[Rh(NH3)6]³⁺(aq), octahedral structure, 2S + 1 = 1 | ωB97M-V/SMD//B3LYP-D4 with no outer waters | Wiberg bond order from Rh to ammonia 0.41